Simulation summary

When CuAu-ordered GaInSb2 (P-4m2) is calculated with HSEsol (remark: doubtful: it includes the strain energy of another functional's geometry), the alloy formation enthalpy from the F-43m parent compounds InSb and GaSb is 17.01 meV/atom.